Simulation summary

| Formula | Space group | Case | Theory | Result | measured |
|---|---|---|---|---|---|
| α-Si3N4 | - | +3% biaxial strain in the (11-20) plane | PBEsol | lowest Γ-point phonon frequency excluding acoustic modes (imaginary reported as negative) 197.6 cm^-1; average ε_∞ 4.415; mean long-wavelength refractive index 2.101 | unstrained Si3N4 (amorphous): electronic permittivity = 4.2; unstrained Si3N4 (α, P31c): refractive index = 2.1 (single crystal) |
| Bi2FeBa3O9 | P-3m1, no. 164 | +2.25% shear strain between [11-20] and [1-100] | r²SCAN | lowest Γ-point phonon frequency excluding acoustic modes (imaginary reported as negative) 72.60 cm^-1 | - |
| BaSnS3 | C2/m | - | r²SCAN | lowest Γ-point phonon frequency excluding acoustic modes (imaginary reported as negative) 44.72 cm^-1 | - |
| Ag4S3O3 | P1, no. 1 | at 2.5 GPa | r²SCAN | lowest Γ-point phonon frequency excluding acoustic modes (imaginary reported as negative) 77.47 cm^-1 | - |
| C2H3AgClN | P21/m | at 4.5 GPa | rVV10 | lowest Γ-point phonon frequency excluding acoustic modes (imaginary reported as negative) 37.35 cm^-1 | - |
| ZnBeS2 | Pmn21, no. 31 | - | SG4 | lowest Γ-point phonon frequency excluding acoustic modes (imaginary reported as negative) 80.99 cm^-1 | - |
| CaNa4Sb2 | R-3m, no. 166 | - | PET-OMAD-S (machine-learned potential) | lowest Γ-point phonon frequency excluding acoustic modes (imaginary reported as negative) 61.66 cm^-1 | - |
| NO2 | Im-3, no. 204 | at 3 GPa | r2SCAN+D3(BJ) | lowest Γ-point phonon frequency excluding acoustic modes (imaginary reported as negative) 88.83 cm^-1 | - |
| Cu2GaAlSe4 | I-42m | - | MACE-MPA-0 (machine-learned potential) | lowest Γ-point phonon frequency excluding acoustic modes (imaginary reported as negative) 63.40 cm^-1 | - |
| AlB3N4 | P-4m2, no. 115 | at 12 GPa | PBEsol | lowest Γ-point phonon frequency excluding acoustic modes (imaginary reported as negative) 276.9 cm^-1; directionally averaged lattice thermal conductivity κ_L at room temperature 279.1 W m-1 K-1; κ_L (⊥ c, 300 K) 330.8 W m-1 K-1; c-axis lattice thermal conductivity at room temperature 175.7 W m-1 K-1; Tr(κ_L)/3 at room temperature with zero isotopic mass variance 310.8 W m-1 K-1 | - |
| In2LiNaSe4 | I-4, no. 82 | - | r²SCAN | lowest Γ-point phonon frequency excluding acoustic modes (imaginary reported as negative) 57.09 cm^-1; average ε_∞ 5.028; mean long-wavelength refractive index 2.242; birefringence (n_e − n_o) 0.078 | - |
| BaCu2Ni | R3m | - | PET-OMat-S (machine-learned potential) | lowest Γ-point phonon frequency excluding acoustic modes (imaginary reported as negative) 47.40 cm^-1 | - |